Simulation summary

compound, space group, system, method, remark, surface energy σ [J/m2]
Nb5Mo4Al, "P4/mmm, #123", "(110)-oriented surface, film thickness 9.1 Å", PET-OMat-S (machine-learned potential), -, 2.34
Ca5Mg, "P4/mmm, #123", "(110)-oriented surface, film thickness 5.6 Å", rMS-RPBEl, doubtful: it includes the strain energy of another functional's geometry, 0.46